Computed values

Q: What does rev-vdW-DF2//r²SCAN+rVV10 give for the reaction O-H* + Ru(tmm)(CO)3 → O-Ru(CO)3(tmm·H)* (Ru(tmm)(CO)3 = tricarbonyl(trimethylenemethane)ruthenium) at a full inhibitor layer of butanethiol (bound by BuSH + OH* → C4H9S* + H2O; 3.1 per nm²), less one molecule per cell, on amorphous Ta<sub>2</sub>O<sub>5</sub> with 4.7 OH/nm² (1.27 nm² cell) (remark: not checked against measurements; an unconfirmed saddle; one patch of a glass that a learned potential made; the slab has a lower form)?
A: The TS energy relative to separated reactants is 0.10 eV, the activation barrier relative to the adsorbed state is 1.00 eV and the ΔE‡ shift of the TS level by the inhibitor (inhibited − uninhibited, best site on each) is -0.23 eV.

Task: estimate the ωB97M-V/SMD//B3LYP-D4 result for the aqueous cleavage of the Si-N bond of Si(NH2)2F-NHSiH3 (a cluster model of silicon nitride) by water (6 further explicit waters, in pure water, associative path) (remark: this method missed its lab check).
Answer: G(reactant complex) − G(separated reactants) at 25 °C 17.3 kJ/mol, first transition-state free energy referenced to the reactants at infinite separation (silicon–oxygen bond formation, 25 °C) 41.5 kJ/mol, G<sub>rel</sub> of the 1st intermediate (adduct, T = 25 °C, referenced to separated reactants) 33.9 kJ/mol, G(INT2, adduct) − G(separated reactants) at 25 °C 59.8 kJ/mol, Gibbs energy of the third reaction intermediate (adduct) minus the summed Gibbs energies of the individual reactants at 25 °C -31.2 kJ/mol and G(TS4) − G(separated reactants) for H transfer at 25 °C 27.5 kJ/mol

Q: What does PBEsol on HSE06 geometries give for V<sub>Si</sub> in 3C-silicon carbide (3C polytype, charge +1, spin 1/2, about C2v symmetry, nucleus: Si with 4 C at 1.85 to 1.90 Å, 1.85 Å from the atom with the most spin, mean of 6 alike) (remark: a lower, rearranged state exists; the state is in doubt; may be spin-contaminated; the isotropic part lacks core polarization)?
A: The ²⁹Si isotropic hyperfine coupling constant is 16.8 MHz and the ²⁹Si anisotropic HFCC A<sub>aniso</sub> (A∥ = A<sub>iso</sub> + 2A_aniso) is 0.35 MHz.

Q: What does PBEsol ΔSCF on r²SCAN+rVV10 geometries give for a surface Ru atom (bonded to 9 Ru, and to I of the adsorbate; 1.2 Å below the adsorbate-free surface's top heavy atom) beside intact adsorbed SiH2I2 on (0001) face of ruthenium with 25% of its hcp hollows filled by oxygen in a 2×2 superstructure (coverage 0.99 per nm²) (remark: its lab check passed, but had no case like this; at best metastable, as a reacted form is lower)?
A: The Ru 3d5/2 core-level binding energy (CLBE, Fermi-level reference, aligned to one measured peak) is 279.64 eV and the Ru 3d5/2 CLS relative to the substrate component is -0.35 eV.